compound  symmetry  system  theory  remark  result
ThAu$_{2}$  P6/mmm, No. 191  -  GGA-PBEsol  -  density of states within about 0.2 eV of the Fermi level 0.606 states/eV per atom; mean Fermi velocity 4.846 10⁵ m/s
WCo  P$\bar{6}$m2, No. 187  at the lattice parameters of WRu  SCAN  -  net magnetic moment 0.64 μB/atom
Ga$_{5}$AlSb$_{6}$  C222, No. 21  -  PET-OMat-S (machine-learned potential)  -  formation energy -0.14 eV/atom
MnFe$_{6}$Ni  P4/mmm, No. 123  -  GGA-PBE  -  formation energy 0.04 eV/atom
TaNbW2O8  Cmm2  -1% biaxial strain in the (010) plane  r2SCAN meta-GGA  -  longest distance from O to its first shell of neighbours 2.108 Å; strain normal to the (010) plane 0.399 %
Cu$_{2}$GaAlO$_{4}$  P$\bar{3}$m1, No. 164  -  PW91  -  mean electron effective mass 0.54 m_e
NiCuAl$_{2}$  P4/mmm, No. 123  -  GGA-PBE  without LO-TO splitting  highest zone-center phonon frequency 351 cm-1
zinc-blende CdTe  F-43m  +2.4% uniaxial strain along [111]  GGA-PBE  -  energy relative to the unstrained cell 1.911 meV/atom; uniaxial stress, positive in tension 1.161 GPa